DFT results

We ran HSE06 on Ba on Hf's site next to S on O's site in monoclinic HfO2 [P21/c] (charge -1, spin 1/2, on the O site with 3 Hf at a mean 2.08 Å, about C1 symmetry, nucleus: O with 3 Hf at 2.06 to 2.25 Å and 1 S at 2.31 Å, 2.31 Å from the atom with the most spin) (remark: this charge is never the stable one) and found that its p contribution to the site's PAW-sphere spin magnetisation is 0.250 electrons.